Compound & Space group & Method & Result \\
\hline
Hf$_{6}$Ni$_{7}$Ga$_{16}$ & Fm$\bar{3}$m & r²SCAN & occupation n_4p per Ga atom 2.3; mean energy of the filled gallium 4p states measured from the Fermi level -4.30 eV \\
C$_{14}$H$_{16}$N$_{4}$O$_{4}$Sn & P$\bar{1}$ & r²SCAN+rVV10 & occupation n_5p per Sn atom 1.1; barycentre of the filled part of the Sn 5p band referenced to the valence band edge E$_{v}$ -4.00 eV; occupation n_2p per C atom 3.0; barycentre of the filled part of the C 2p band referenced to the valence band edge E$_{v}$ -4.56 eV; occupation n_2p per O atom 4.5; barycentre of the filled part of the O 2p band referenced to the valence band edge E$_{v}$ -3.85 eV \\
TlMnNbTe$_{3}$ & P2$_{1}$/m & r²SCAN+rVV10 & occupation n_6s per Tl atom 1.9; mean energy of the filled thallium 6s states measured from the Fermi level -5.57 eV; occupation n_6p per Tl atom 1.1; occupation n_3d per Mn atom 5.6; mean energy of the filled manganese 3d states measured from the Fermi level -3.15 eV; occupation n_4d per Nb atom 4.3 \\
V$_{5}$W$_{5}$Si$_{6}$ & Amm2 & r²SCAN & occupation n_3d per V atom 4.1; mean energy of the filled vanadium 3d states measured from the Fermi level -2.27 eV; occupation n_5d per W atom 5.1; mean energy of the filled tungsten 5d states measured from the Fermi level -2.93 eV; occupation n_3p per Si atom 2.9; mean energy of the filled silicon 3p states measured from the Fermi level -4.42 eV \\
C$_{12}$H$_{12}$N$_{4}$O$_{4}$Zn & P$\bar{1}$ & r²SCAN+rVV10 & occupation n_3d per Zn atom 10; barycentre of the filled part of the Zn 3d band referenced to the valence band edge E$_{v}$ -4.77 eV; occupation n_2p per C atom 2.8; barycentre of the filled part of the C 2p band referenced to the valence band edge E$_{v}$ -4.94 eV; occupation n_2p per O atom 4.5; barycentre of the filled part of the O 2p band referenced to the valence band edge E$_{v}$ -3.88 eV \\
Fr2PuO2Br4 & P21/c & r²SCAN+U & occupation n_6d per Pu atom 1.7; barycentre of the filled part of the Pu 6d band referenced to the valence band edge E$_{v}$ -3.00 eV; occupation n_5f per Pu atom 4.9; barycentre of the filled part of the Pu 5f band referenced to the valence band edge E$_{v}$ -2.27 eV; occupation n_2p per O atom 4.1; barycentre of the filled part of the O 2p band referenced to the valence band edge E$_{v}$ -3.71 eV \\
MnPtZn & P$\bar{6}$2m & r²SCAN & occupation n_3d per Mn atom 5.5; mean energy of the filled manganese 3d states measured from the Fermi level -3.31 eV; occupation n_5d per Pt atom 9.2; mean energy of the filled platinum 5d states measured from the Fermi level -3.71 eV; occupation n_3d per Zn atom 10; mean energy of the filled zinc 3d states measured from the Fermi level -7.45 eV \\
Co$_{2}$FeF$_{8}$ & Fmm2 & r²SCAN+U & occupation n_3d per Co atom 6.9; barycentre of the filled part of the Co 3d band referenced to the valence band edge E$_{v}$ -3.74 eV; occupation n_3d per Fe atom 5.5; barycentre of the filled part of the Fe 3d band referenced to the valence band edge E$_{v}$ -6.36 eV; occupation n_2p per F atom 5.7; barycentre of the filled part of the F 2p band referenced to the valence band edge E$_{v}$ -3.58 eV \\
Pd$_{5}$PtZn$_{4}$ & P4/mmm & r²SCAN & occupation n_4d per Pd atom 9.5; mean energy of the filled palladium 4d states measured from the Fermi level -3.12 eV; occupation n_5d per Pt atom 9.1; mean energy of the filled platinum 5d states measured from the Fermi level -2.62 eV; occupation n_3d per Zn atom 10; mean energy of the filled zinc 3d states measured from the Fermi level -7.41 eV \\
WRhPt$_{2}$ & I$\bar{4}$m2 & r²SCAN & occupation n_5d per W atom 4.8; mean energy of the filled tungsten 5d states measured from the Fermi level -3.57 eV; occupation n_4d per Rh atom 8.2; mean energy of the filled rhodium 4d states measured from the Fermi level -3.04 eV; occupation n_5d per Pt atom 8.9; mean energy of the filled platinum 5d states measured from the Fermi level -4.13 eV \\
RbCaInCl4 & I4mm & r²SCAN+rVV10 & occupation n_4p per Rb atom 6.0; barycentre of the filled part of the Rb 4p band referenced to the valence band edge E$_{v}$ -9.30 eV; occupation n_5s per In atom 1.9; barycentre of the filled part of the In 5s band referenced to the valence band edge E$_{v}$ -1.76 eV; occupation n_5p per In atom 0.7; occupation n_3p per Cl atom 5.7 \\
Cs$_{2}$PS$_{5}$ & P$\bar{1}$ & r²SCAN+rVV10 & occupation n_5p per Cs atom 6.0; barycentre of the filled part of the Cs 5p band referenced to the valence band edge E$_{v}$ -7.51 eV; occupation n_3p per P atom 2.8; occupation n_3p per S atom 4.6; barycentre of the filled part of the S 3p band referenced to the valence band edge E$_{v}$ -2.34 eV \\
CsMnS2 & C2/m & r²SCAN+rVV10 & occupation n_5p per Cs atom 6.0; barycentre of the filled part of the Cs 5p band referenced to the valence band edge E$_{v}$ -8.21 eV; occupation n_3d per Mn atom 5.4; barycentre of the filled part of the Mn 3d band referenced to the valence band edge E$_{v}$ -2.58 eV; occupation n_3p per S atom 4.9; barycentre of the filled part of the S 3p band referenced to the valence band edge E$_{v}$ -2.50 eV \\
BaAu2Te2 & I41/amd & r²SCAN+rVV10 & occupation n_5p per Ba atom 6.0; barycentre of the filled part of the Ba 5p band referenced to the valence band edge E$_{v}$ -13.25 eV; occupation n_5d per Au atom 9.8; barycentre of the filled part of the Au 5d band referenced to the valence band edge E$_{v}$ -2.97 eV; occupation n_5s per Te atom 1.8; barycentre of the filled part of the Te 5s band referenced to the valence band edge E$_{v}$ -10.87 eV \\
Sr$_{5}$IrSnN$_{2}$ & P4/mmm & r²SCAN+rVV10 & occupation n_5d per Ir atom 7.7; mean energy of the filled iridium 5d states measured from the Fermi level -3.05 eV; occupation n_5s per Sn atom 1.7; mean energy of the filled tin 5s states measured from the Fermi level -6.58 eV; occupation n_5p per Sn atom 4.4; mean energy of the filled tin 5p states measured from the Fermi level -1.19 eV \\
Y$_{5}$CuBi$_{3}$ & P$\bar{6}$2m & r²SCAN+rVV10 & occupation n_6p per Bi atom 3.7; mean energy of the filled bismuth 6p states measured from the Fermi level -3.10 eV \\
Mg2Ag9Zn & P4/mmm & r²SCAN & occupation n_4d per Ag atom 9.9; mean energy of the filled silver 4d states measured from the Fermi level -5.07 eV; occupation n_3d per Zn atom 10; mean energy of the filled zinc 3d states measured from the Fermi level -7.69 eV \\
Ag$_{8}$AuF$_{6}$ & P$\bar{3}$ & r²SCAN & occupation n_4d per Ag atom 9.8; mean energy of the filled silver 4d states measured from the Fermi level -2.97 eV; occupation n_5d per Au atom 9.9; mean energy of the filled gold 5d states measured from the Fermi level -3.03 eV; occupation n_2p per F atom 5.7; mean energy of the filled fluorine 2p states measured from the Fermi level -4.27 eV \\
In$_{2}$Bi$_{3}$ & P1 & r²SCAN+rVV10 & occupation n_5s per In atom 1.4; mean energy of the filled indium 5s states measured from the Fermi level -4.77 eV; occupation n_5p per In atom 1.7; occupation n_6s per Bi atom 1.8; mean energy of the filled bismuth 6s states measured from the Fermi level -10.75 eV; occupation n_6p per Bi atom 3.1 \\
Am$_{4}$Zr$_{3}$O$_{12}$ & P$\bar{1}$ & r²SCAN & occupation n_6d per Am atom 1.1; barycentre of the filled part of the Am 6d band referenced to the valence band edge E$_{v}$ -4.83 eV; occupation n_5f per Am atom 6.2; barycentre of the filled part of the Am 5f band referenced to the valence band edge E$_{v}$ -0.73 eV; occupation n_4d per Zr atom 1.7; barycentre of the filled part of the Zr 4d band referenced to the valence band edge E$_{v}$ -5.14 eV \\
YbMnSi$_{2}$O$_{7}$ & C2 & r²SCAN+U & occupation n_5d per Yb atom 1.1; mean energy of the filled ytterbium 5d states measured from the Fermi level -4.20 eV; occupation n_4f per Yb atom 13; mean energy of the filled ytterbium 4f states measured from the Fermi level -2.14 eV; occupation n_3d per Mn atom 4.9; mean energy of the filled manganese 3d states measured from the Fermi level -3.88 eV \\
Ti$_{2}$V$_{4}$C$_{3}$S$_{3}$ & C2/c & r²SCAN & occupation n_3p per S atom 4.6; mean energy of the filled sulfur 3p states measured from the Fermi level -5.33 eV \\
Mg$_{4}$Pd$_{3}$Ag & R$\bar{3}$m & r²SCAN & occupation n_4d per Pd atom 9.7; mean energy of the filled palladium 4d states measured from the Fermi level -3.12 eV; occupation n_4d per Ag atom 9.9; mean energy of the filled silver 4d states measured from the Fermi level -5.56 eV \\
Y8C3Te2 & P-1 & r²SCAN & occupation n_4d per Y atom 2.0; occupation n_2p per C atom 3.4; mean energy of the filled carbon 2p states measured from the Fermi level -2.30 eV; occupation n_5s per Te atom 1.6; mean energy of the filled tellurium 5s states measured from the Fermi level -12.47 eV; occupation n_5p per Te atom 4.5 \\